{"formula": "Ta3Be2", "sg": "P4/mbm", "case": "averaged over orientations, single crystal with fully diffuse surfaces", "xc": "r2SCAN + a Boltzmann size-effect model", "remark": "not checked against measurements; its bulk resistivity comes from a calculation that missed its lab check; the phonons aren't converged", "electrical resistivity as a 5 nm thin film at 295 K [μΩ cm]": 42.7, "electrical resistivity as a 10 nm thin film at 295 K [μΩ cm]": 37.4, "electrical resistivity as a 20 nm thin film at 295 K [μΩ cm]": 35.0, "electrical resistivity as a 50 nm thin film at 295 K [μΩ cm]": 33.6}
{"formula": "Al2LiRh", "sg": "Fm-3m", "case": "(110) single crystal, in-plane transport perpendicular to [1-10], fully diffuse surface scattering (p = 0)", "xc": "r2SCAN + a Boltzmann size-effect model", "remark": "not checked against measurements; its bulk resistivity comes from a calculation that missed its lab check", "electrical resistivity as a 5 nm thin film at 295 K [μΩ cm]": 16.3, "electrical resistivity as a 10 nm thin film at 295 K [μΩ cm]": 12.6, "electrical resistivity as a 20 nm thin film at 295 K [μΩ cm]": 10.6}
{"formula": "Al2NiSc", "sg": "Cmcm", "case": "(100) single crystal, in-plane transport perpendicular to [001], fully diffuse surface scattering (p = 0)", "xc": "r2SCAN + a Boltzmann size-effect model", "remark": "not checked against measurements; its bulk resistivity comes from a calculation that missed its lab check", "electrical resistivity as a 5 nm thin film at 295 K [μΩ cm]": 33.1, "electrical resistivity as a 10 nm thin film at 295 K [μΩ cm]": 27.4, "electrical resistivity as a 20 nm thin film at 295 K [μΩ cm]": 24.2}
{"formula": "beta-LiAl", "sg": "Fd-3m", "case": "(001) top surface, current along [110], single crystal with fully diffuse surfaces", "xc": "r2SCAN + a Boltzmann size-effect model", "remark": "not checked against measurements; its bulk resistivity comes from a calculation that missed its lab check", "electrical resistivity as a 5 nm thin film at 295 K [μΩ cm]": 80.1, "electrical resistivity as a 10 nm thin film at 295 K [μΩ cm]": 61.4, "electrical resistivity as a 20 nm thin film at 295 K [μΩ cm]": 50.4}
{"formula": "C49 HfSi2", "sg": "Cmcm", "case": "(101) top surface, current along [10-1], single crystal with fully diffuse surfaces", "xc": "r2SCAN + a Boltzmann size-effect model", "remark": "not checked against measurements; its bulk resistivity comes from a calculation that missed its lab check", "electrical resistivity as a 5 nm thin film at 295 K [μΩ cm]": 29.8, "electrical resistivity as a 10 nm thin film at 295 K [μΩ cm]": 21.6, "electrical resistivity as a 20 nm thin film at 295 K [μΩ cm]": 17.1}
{"formula": "V2GaC", "sg": "P63/mmc", "case": "(11-20) top surface, current in that plane and perpendicular to [1-100], single crystal with fully diffuse surfaces", "xc": "r2SCAN + a Boltzmann size-effect model", "remark": "not checked against measurements; its bulk resistivity comes from a calculation that missed its lab check", "electrical resistivity as a 5 nm thin film at 295 K [μΩ cm]": 63.6, "electrical resistivity as a 10 nm thin film at 295 K [μΩ cm]": 52.8, "electrical resistivity as a 20 nm thin film at 295 K [μΩ cm]": 47.3}
{"formula": "α-ThSi2-type LaSi2", "case": "(111) single crystal, in-plane transport perpendicular to [1-10], fully diffuse surface scattering (p = 0)", "xc": "r2SCAN + a Boltzmann size-effect model", "remark": "not checked against measurements; its bulk resistivity comes from a calculation that missed its lab check", "electrical resistivity as a 5 nm thin film at 295 K [μΩ cm]": 39.4, "electrical resistivity as a 10 nm thin film at 295 K [μΩ cm]": 31.7, "electrical resistivity as a 20 nm thin film at 295 K [μΩ cm]": 27.7}
{"formula": "AlPd", "sg": "P213", "case": "(111) single crystal, in-plane transport perpendicular to [10-1], fully diffuse surface scattering (p = 0)", "xc": "r2SCAN + a Boltzmann size-effect model", "remark": "not checked against measurements; its bulk resistivity comes from a calculation that missed its lab check; leaves out conduction by topological surface states", "electrical resistivity as a 5 nm thin film at 295 K [μΩ cm]": 32.2, "electrical resistivity as a 10 nm thin film at 295 K [μΩ cm]": 22.8, "electrical resistivity as a 20 nm thin film at 295 K [μΩ cm]": 17.7}
{"formula": "ScRuSi", "sg": "Pnma", "case": "averaged over orientations, single crystal with fully diffuse surfaces", "xc": "RPBE + a Boltzmann size-effect model", "remark": "not checked against measurements; its bulk resistivity comes from a calculation that missed its lab check", "electrical resistivity as a 5 nm thin film at 295 K [μΩ cm]": 102, "electrical resistivity as a 10 nm thin film at 295 K [μΩ cm]": 93.9, "electrical resistivity as a 20 nm thin film at 295 K [μΩ cm]": 89.9, "electrical resistivity as a 50 nm thin film at 295 K [μΩ cm]": 87.7}
{"formula": "CuS2", "sg": "Pnnm", "case": "monocrystalline, zero surface specularity, mean over crystallographic orientations", "xc": "RPBE + a Boltzmann size-effect model", "remark": "not checked against measurements; its bulk resistivity comes from a calculation that missed its lab check", "electrical resistivity as a 5 nm thin film at 295 K [μΩ cm]": 43.4, "electrical resistivity as a 10 nm thin film at 295 K [μΩ cm]": 36.5, "electrical resistivity as a 20 nm thin film at 295 K [μΩ cm]": 33.1, "electrical resistivity as a 50 nm thin film at 295 K [μΩ cm]": 31.3}
{"formula": "SrAu5", "sg": "P6/mmm", "case": "averaged over orientations, single crystal with fully diffuse surfaces", "xc": "r2SCAN + spin-orbit coupling + a Boltzmann size-effect model", "remark": "not checked against measurements; its bulk resistivity comes from a calculation that missed its lab check", "electrical resistivity as a 5 nm thin film at 295 K [μΩ cm]": 40.5, "electrical resistivity as a 10 nm thin film at 295 K [μΩ cm]": 31.9, "electrical resistivity as a 20 nm thin film at 295 K [μΩ cm]": 27.4, "electrical resistivity as a 50 nm thin film at 295 K [μΩ cm]": 24.8}
{"formula": "B19 WIr", "sg": "Pmma", "case": "(001) top surface, current in that plane and perpendicular to [010], single crystal with fully diffuse surfaces", "xc": "r2SCAN + a Boltzmann size-effect model", "remark": "not checked against measurements; its bulk resistivity comes from a calculation that missed its lab check", "electrical resistivity as a 5 nm thin film at 295 K [μΩ cm]": 17.7, "electrical resistivity as a 10 nm thin film at 295 K [μΩ cm]": 15.0, "electrical resistivity as a 20 nm thin film at 295 K [μΩ cm]": 13.4}
{"formula": "AlCTa2 MAX phase", "sg": "P63/mmc", "case": "(0001) single crystal, in-plane transport perpendicular to [11-20], fully diffuse surface scattering (p = 0)", "xc": "r2SCAN + a Boltzmann size-effect model", "remark": "not checked against measurements; its bulk resistivity comes from a calculation that missed its lab check", "electrical resistivity as a 5 nm thin film at 295 K [μΩ cm]": 13.9, "electrical resistivity as a 10 nm thin film at 295 K [μΩ cm]": 11.8, "electrical resistivity as a 20 nm thin film at 295 K [μΩ cm]": 10.7}
{"formula": "beta1-AlCu3", "case": "monocrystalline, zero surface specularity, mean over crystallographic orientations", "xc": "r2SCAN + a Boltzmann size-effect model", "remark": "not checked against measurements; its bulk resistivity comes from a calculation that missed its lab check; the phonons aren't converged; the lattice has imaginary phonons at 295 K in one or more functionals", "electrical resistivity as a 5 nm thin film at 295 K [μΩ cm]": 10.8, "electrical resistivity as a 10 nm thin film at 295 K [μΩ cm]": 7.70, "electrical resistivity as a 20 nm thin film at 295 K [μΩ cm]": 5.98, "electrical resistivity as a 50 nm thin film at 295 K [μΩ cm]": 4.91}
{"formula": "Cu2Al3", "sg": "P-3m1", "case": "(10-11) top surface, current along [-12-10], single crystal with fully diffuse surfaces", "xc": "r2SCAN + a Boltzmann size-effect model", "remark": "not checked against measurements; its bulk resistivity comes from a calculation that missed its lab check", "electrical resistivity as a 5 nm thin film at 295 K [μΩ cm]": 20.7, "electrical resistivity as a 10 nm thin film at 295 K [μΩ cm]": 13.9, "electrical resistivity as a 20 nm thin film at 295 K [μΩ cm]": 10.0}
{"formula": "Al8Mo3", "sg": "C2/m", "case": "(011)-oriented single crystal, current direction [100], completely diffuse boundary scattering at the surfaces", "xc": "r2SCAN + a Boltzmann size-effect model", "remark": "not checked against measurements; its bulk resistivity comes from a calculation that missed its lab check; it has a gap in HSE06, so may be no metal", "electrical resistivity as a 5 nm thin film at 295 K [μΩ cm]": 547, "electrical resistivity as a 10 nm thin film at 295 K [μΩ cm]": 386, "electrical resistivity as a 20 nm thin film at 295 K [μΩ cm]": 290}
{"formula": "hexagonal B2V", "case": "(0001) single crystal, in-plane transport perpendicular to [11-20], fully diffuse surface scattering (p = 0)", "xc": "r2SCAN + a Boltzmann size-effect model", "remark": "not checked against measurements; its bulk resistivity comes from a calculation that missed its lab check", "electrical resistivity as a 5 nm thin film at 295 K [μΩ cm]": 19.1, "electrical resistivity as a 10 nm thin film at 295 K [μΩ cm]": 14.0, "electrical resistivity as a 20 nm thin film at 295 K [μΩ cm]": 11.3}
{"formula": "Au3Cd", "sg": "Pm-3m", "case": "monocrystalline, zero surface specularity, mean over crystallographic orientations", "xc": "r2SCAN + a Boltzmann size-effect model", "remark": "not checked against measurements; its bulk resistivity comes from a calculation that missed its lab check", "electrical resistivity as a 5 nm thin film at 295 K [μΩ cm]": 14.3, "electrical resistivity as a 10 nm thin film at 295 K [μΩ cm]": 10.4, "electrical resistivity as a 20 nm thin film at 295 K [μΩ cm]": 8.29, "electrical resistivity as a 50 nm thin film at 295 K [μΩ cm]": 6.99}
{"formula": "B2CoW2", "sg": "Immm", "case": "monocrystalline, zero surface specularity, mean over crystallographic orientations", "xc": "r2SCAN + spin-orbit coupling + a Boltzmann size-effect model", "remark": "not checked against measurements; its bulk resistivity comes from a calculation that missed its lab check", "electrical resistivity as a 5 nm thin film at 295 K [μΩ cm]": 32.8, "electrical resistivity as a 10 nm thin film at 295 K [μΩ cm]": 26.9, "electrical resistivity as a 20 nm thin film at 295 K [μΩ cm]": 24.0, "electrical resistivity as a 50 nm thin film at 295 K [μΩ cm]": 22.3}
{"formula": "Rh3V", "sg": "Pm-3m", "case": "(111) single crystal, in-plane transport perpendicular to [10-1], fully diffuse surface scattering (p = 0)", "xc": "r2SCAN + a Boltzmann size-effect model", "remark": "not checked against measurements; its bulk resistivity comes from a calculation that missed its lab check", "electrical resistivity as a 5 nm thin film at 295 K [μΩ cm]": 19.3, "electrical resistivity as a 10 nm thin film at 295 K [μΩ cm]": 14.9, "electrical resistivity as a 20 nm thin film at 295 K [μΩ cm]": 12.5}
{"formula": "B2 AgLi", "case": "monocrystalline, zero surface specularity, mean over crystallographic orientations", "xc": "RPBE + a Boltzmann size-effect model", "remark": "not checked against measurements; its bulk resistivity comes from a calculation that missed its lab check", "electrical resistivity as a 5 nm thin film at 295 K [μΩ cm]": 17.5, "electrical resistivity as a 10 nm thin film at 295 K [μΩ cm]": 12.6, "electrical resistivity as a 20 nm thin film at 295 K [μΩ cm]": 9.97, "electrical resistivity as a 50 nm thin film at 295 K [μΩ cm]": 8.32}
{"formula": "Ti3AlC2", "sg": "P63/mmc", "case": "(0001) top surface, current in that plane and perpendicular to [11-20], single crystal with fully diffuse surfaces", "xc": "r2SCAN + a Boltzmann size-effect model", "remark": "not checked against measurements; its bulk resistivity comes from a calculation that missed its lab check", "electrical resistivity as a 5 nm thin film at 295 K [μΩ cm]": 17.5, "electrical resistivity as a 10 nm thin film at 295 K [μΩ cm]": 14.8, "electrical resistivity as a 20 nm thin film at 295 K [μΩ cm]": 13.4}
{"formula": "face-centered cubic Pb", "case": "monocrystalline, zero surface specularity, mean over crystallographic orientations", "xc": "PBEsol + a Boltzmann size-effect model", "remark": "the lattice has imaginary phonons at 295 K in one or more functionals", "electrical resistivity as a 5 nm thin film at 295 K [μΩ cm]": 18.8, "electrical resistivity as a 10 nm thin film at 295 K [μΩ cm]": 14.9, "electrical resistivity as a 20 nm thin film at 295 K [μΩ cm]": 12.8, "electrical resistivity as a 50 nm thin film at 295 K [μΩ cm]": 11.7}
{"formula": "ZrGa2-type Al2Ti", "case": "upper face (110), I parallel to the (110) plane and ⊥ [001], single grain, diffuse surfaces (p = 0), lattice parameters with a less than b", "xc": "r2SCAN + a Boltzmann size-effect model", "remark": "not checked against measurements; its bulk resistivity comes from a calculation that missed its lab check", "electrical resistivity as a 5 nm thin film at 295 K [μΩ cm]": 41.0, "electrical resistivity as a 10 nm thin film at 295 K [μΩ cm]": 29.1, "electrical resistivity as a 20 nm thin film at 295 K [μΩ cm]": 22.6}